Within r²SCAN+rVV10, trisilylamine adsorbed on amorphous InGaZnO4 with 6.9 OH per nm² (0.86 intact molecules per nm²) (remark: one small patch, and a learned potential made the glass; the surface is metastable, as it has a lower form; at best metastable, as a reacted form is lower in r2SCAN+rVV10) is found to have a net Bader charge on the adsorbate of 0.04 e and a vacuum level shift on adsorption of 0.12 eV.
Within ωB97M-V/SMD//B3LYP-D4 with no outer waters, [Hg(NH3)4]2+ in water (tetrahedral, spin multiplicity 1) is found to have a HOMO energy of -11.089 eV, a LUMO energy (may be a diffuse state) of 0.163 eV, a continuum solvation energy of -809.8 kJ/mol and a dipole moment (about the center of mass) of 0.05 D.
Lithium on a ruthenium site at a coherent twin boundary (CTB) on (10-11) in Ru in No. 194 was studied in r²SCAN, where its Bader charge of Li (on the tighter site in the fault plane) equals 0.82 e, its distance from Li to its nearest atom (on the tighter site in the fault plane) equals 2.524 Å, its Bader charge of Li (far from the fault) equals 0.83 e, its distance from Li to its nearest atom (far from the fault) equals 2.655 Å and its relaxation volume (far from the fault) equals -1.2 Å³.
Within r²SCAN+rVV10, zinc blende Al0.67Sc0.33N with La on 16.7% of the cation sites (stress-free, one quasi-random Al24Sc16La8N48 cell) is found to have a volume per cation site of 26.17 Å³.